{"formula": "HoSm4N5", "sg": "I4", "xc": "r2SCAN", "atomic volume [Å³ per atom]": 16}